Computed values

According to r²SCAN, Y3MgAl8 [R3m] has a mean Bader charge (Y) of 1.39 e, a mean Bader charge (Mg) of 1.51 e and a mean Bader charge (Al) of -0.71 e.